rev-vdW-DF2 run on Ni(PF3)4 adsorbate on the NiSi(111) slab with mixed Ni–Si termination and a pre-existing H adlayer of 2.6 atoms/nm², 1.54 nm² cell finished: intramolecular Ni–P bond length of the adsorbed species = 2.10 angstrom, intramolecular F–P bond length of the adsorbed species = 1.58 angstrom